Computed values

formula  theory  magnetization M [μ_B/atom]
stannite CZGS  r2SCAN+rVV10  0.00